Calculated properties

[DFT-r2SCAN] B2 Li8 O7 in C2/c, #15: D_calc = 2.19 g cm⁻³, signed distance to the hull of all other phases (positive above) = 32 meV per atom, E_coh = 4.95 eV per atom
[DFT-r2SCAN] Y6Al2As7 in R-3: D_calc = 5.16 g cm⁻³, signed distance to the hull of all other phases (positive above) = 88 meV per atom, E_coh = 4.91 eV per atom, total density of states (TDOS) at E_F = 0.16 per eV per atom
[r2SCAN+rVV10] titanium nitride fluoride in Imma, #74: D_calc = 3.62 g cm⁻³, signed distance to the hull of all other phases (positive above) = 175 meV per atom, E_coh = 5.93 eV per atom
[r2SCAN+rVV10] Cd2 I6 Sr1 in P-3m1, #164: D_calc = 5.13 g cm⁻³, signed distance to the hull of all other phases (positive above) = 31 meV per atom, E_coh = 2.57 eV per atom
[r2SCAN+rVV10] Ge2 Mg1 O6 Pb1 in C2/c, #15: D_calc = 6.22 g cm⁻³, signed distance to the hull of all other phases (positive above) = -1 meV per atom, E_coh = 5.06 eV per atom
[DFT-PBE] La2 Rh1 in Pnma, #62: D_calc = 7.38 g cm⁻³, signed distance to the hull of all other phases (positive above) = 27 meV per atom, E_coh = 5.27 eV per atom, total density of states (TDOS) at E_F = 1.01 per eV per atom
[DFT-r2SCAN] Hf1 O9 Rb2 Zr3 in R-3m, #166: D_calc = 5.47 g cm⁻³, E_coh = 6.65 eV per atom
[DFT-r2SCAN] germanium in P3m1, #156: D_calc = 5.28 g cm⁻³, signed distance to the hull of all other phases (positive above) = 87 meV per atom, E_coh = 3.79 eV per atom, total density of states (TDOS) at E_F = 0.21 per eV per atom [measured: Ge (cubic, Fd-3m): density 5.33 g/cm³ (298 K); Ge (diamond, Fd-3m): cohesive energy 3.85 eV per atom (0 K)]